First-principles data

[r2SCAN] RbPt2O3 (space group R-3m): hole effective mass mh* in the (001) plane = 1.3 m₀, c-axis hole mass mh,c = 44 m₀